gaseous GaCl2(OiPr)⁺, doublet, cation of: dichloro(isopropoxo)gallium; ωB97X-D3(BJ) (remark: the ion is at best metastable); charge on the Ga atom from Hirshfeld population analysis (HPA) 0.65 e; per-atom Cl Hirshfeld charge -0.07 e; Hirshfeld charge on the isopropoxide ligand 0.49 e; Hirshfeld spin population on the Ga atom 0.01; Hirshfeld spin population per Cl atom 0.01; OiPr spin population (Hirshfeld) 0.97
Mo(CH2CHCH2)(CO) adsorbed on Mo(111); optB88-vdW//rev-vdW-DF2 (remark: the same calculation in rev-vdW-DF2 missed its lab check); ΔE_f [Mo(s), CH4(g), H2O(g), H2(g) reference] 2.36 eV
gas-phase dissociation Hf(NH2)(NMe2)2 → Hf(NMe2)2 + NH2; B2GP-PLYP-D3(BJ)//ωB97X-D3(BJ) (remark: not checked against measurements); D_0 4.26 eV
a-InGaZnO4, O atom (bonded to 2 In and 1 Ga; 3.03 Å from the defect) at an O vacancy (charge +2; the missing O was bonded to 2 In and 2 Ga; nearest metals Ga at 2.2 Å, In at 2.3 Å, Ga at 2.3 Å, In at 2.7 Å and Zn at 3.0 Å); r²SCAN (remark: such values missed their lab check; a learned potential made the glass; includes a lasting rearrangement of the glass); ¹⁷O QCC (C_Q) 4.46 MHz; η_Q 0.17